First-principles data

compound	symmetry	method	result	experimental value
zinc-blende ZnS	-	DFT (r2SCAN)	density 4.13 g/cm³; cohesive energy 3.18 eV/atom	density 4.102 g/cm³ (sphalerite, 293 K), cohesive energy 3.17 eV per atom (sphalerite)
SrLa2O4	Pnma	DFT (r2SCAN)	density 6.11 g/cm³; energy above competing phases 43 meV/atom; cohesive energy 6.44 eV/atom	-
Gd2Be2GeO7	P-42_1m	DFT (r2SCAN)	density 6.37 g/cm³; energy above competing phases -28 meV/atom; cohesive energy 6.34 eV/atom	-
beta′-As2Te3	P2_1/m	r²SCAN+rVV10	density 6.18 g/cm³; energy above competing phases 16 meV/atom; cohesive energy 2.72 eV/atom	As2Te3 (C2/m): density 6 g/cm³ (300 K), cohesive energy 2.64 eV per atom (heats of formation)
Sc2Ir2O7	Fd-3m	DFT (r2SCAN)	density 8.14 g/cm³; energy above competing phases 88 meV/atom; cohesive energy 6.00 eV/atom; states at Fermi level 0.23 per eV per atom	-
Ag3TiTe4	P-43m	DFT (r2SCAN)	density 5.43 g/cm³; energy above competing phases 33 meV/atom; cohesive energy 3.13 eV/atom; states at Fermi level 0.81 per eV per atom	-
Ca2IrSn2	C2/m	DFT (r2SCAN)	density 6.66 g/cm³; energy above competing phases 2 meV/atom; cohesive energy 4.23 eV/atom; states at Fermi level 0.53 per eV per atom	-
Ta3B2	P4/mbm	DFT-LDA	density 15.46 g/cm³; energy above competing phases -23 meV/atom; states at Fermi level 0.25 per eV per atom	density 14.92 g/cm³ (tetragonal, theoretical density)
Mg2NbN3	P21/c	DFT (r2SCAN)	density 4.84 g/cm³; energy above competing phases 10 meV/atom; cohesive energy 5.27 eV/atom	-
CuAl35As36	P-3m1	DFT (r2SCAN)	density 4.74 g/cm³; energy above competing phases 320 meV/atom; cohesive energy 3.52 eV/atom; states at Fermi level 0.22 per eV per atom	-
Ni6PtSb	Fm-3m	DFT (PBEsol)	density 11.58 g/cm³; energy above competing phases 3 meV/atom; states at Fermi level 1.32 per eV per atom	-
Ba2Fe2O7	R3m	DFT (r2SCAN)	density 4.74 g/cm³; energy above competing phases 377 meV/atom; cohesive energy 4.71 eV/atom; states at Fermi level 0.30 per eV per atom	-